DFT results

According to rev-vdW-DF2, a sheet of VSe2 (P-3m1) (3 layers) has a cleaving energy of 0.4 J/m2. According to SevenNet-l3i5+D3(BJ) (machine-learned potential), a 2D form of GaIn5S2Se4 (Cm) (layer count 2) has a cleaving energy of 0.3 J/m2. According to r2SCAN+rVV10, a sheet of CdCl2-type CoCl2 (R-3m) (1 layer) has a cleaving energy of 0.2 J/m2. At the PBE+D3(BJ) level, a 2D form of δ-GaSe (P63mc) (layer count 3) shows a cleaving energy of 0.3 J/m2.